PET-MAD-S 1.6 (machine-learned potential) run on PbCdTe2 in R-3m finished: lowest zone-centre optic mode frequency (negative when imaginary) = 30.30 cm^-1
PET-OMAD-S (machine-learned potential) run on HgZn2S2Se in Imm2 finished: K0 = 65 GPa
GGA-PBEsol run on L12 Ag3In, (111) surface plane, thickness t = 7.2 Å finished: mean nearest-neighbour distance = 2.906 Å, height difference between the highest and lowest nuclei in the film = 5.132 Å, min. internuclear distance = 2.897 Å
HSE06@PBE run on ordered Na0.5Li0.5YSe2 in C2/m, (010) surface plane, thickness t = 8.1 Å finished: calculated minimum vertical band gap = 3.058 eV
PBE+D3(BJ) run on ordered In0.4Ga0.6P0.2As0.8 in I-4m2, (100) surface plane, thickness t = 6.1 Å (remark: doubtful: it includes the strain energy of another functional's geometry) finished: surface formation energy = 0.81 J m⁻²
r2SCAN+rVV10 run on Pt3Se2Te4 in Cm, point defect Va_Pt[0] (next to 1 Se and 5 Te), calculated in a cell of 27 atoms (remark: doubtful: the average over energy may be far from the value at the Fermi level itself, and can even change the other way) finished: average DOS within approximately ±0.4 eV of the Fermi level = 0.277 states/eV per atom
r2SCAN meta-GGA run on NaNO2 in Imm2, W substituting for Na, 1 in 8 finished: calculated width of the largest electronic gap close to EF = 1.297 eV, calculated energy gap between occupied and unoccupied states = 0.461 eV; vs lab value: undoped NaNO2 (Imm2): optical gap = 3.14 eV (single crystal, 298 K, approximate, optical absorption edge)
HSE06+D3(BJ) run on θ-Al2O3 in C2/m, (100) surface plane, thickness t = 17.4 Å finished: ionisation energy = 8.13 eV
PBE0 run on Sn2SiGe3 in Cmc21 (remark: doubtful: the step to a band edge, which was taken from another method's bands, may not hold here) finished: calculated E_gap = 0.00 eV
GLLB-SC run on ordered MoTe0.25Se0.25S1.5, nanosheet finished: electron effective mass = 0.59 m_e
MACE-MPA-0+D3(BJ) (machine-learned potential) run on Mg2Ge3O8 in C2/m, (100) surface plane, thickness t = 4.9 Å finished: surface formation energy = 1.26 J m⁻²
PBE+D3(BJ) run on HfSn2S5Se in P3m1, Sb substituting for Se, 1 in 4 finished: unit-cell parameter a = 3.656 Å, unit cell dimension c = 17.82 Å, average distance from the dopant site to its 3 nearest neighbors = 2.969 Å, relative change in volume per atom = 0.620 %
GGA-PBEsol run on AuSn4, thin film exposing the (001) face, ~10 Å thick finished: average DOS within approximately ±0.2 eV of the Fermi level = 0.458 states/eV per atom
PW91 run on CaF2-type CoSi2, (110) surface plane, thickness t = 9.4 Å finished: average DOS within approximately ±0.2 eV of the Fermi level = 0.534 states/eV per atom
rev-vdW-DF2 run on FeNbO2Se2 in P2/m finished: magnetic moment = 0.51 Bohr magnetons per atom
PBE+D4 run on BiSb3SeTe5 in Cm, point defect Va_Sb[0] (site 3 of 3), calculated in a cell of 30 atoms finished: calculated width of the largest electronic gap close to EF = 0.481 eV, calculated energy gap between occupied and unoccupied states = 0.000 eV